DFT results

CsLu2F7 (Cmmm) by r2SCAN → calculated VBM–CBM gap 6.90 eV
Cs2MnF4 (P2_1/m) by PBE → highest magnetic moment on any atom 3.90 Bohr magnetons, μ_0M_s 0.00 T, magnetic energy difference ΔE = E_other − EFM (lowest-energy other order) 0.0 meV per magnetic atom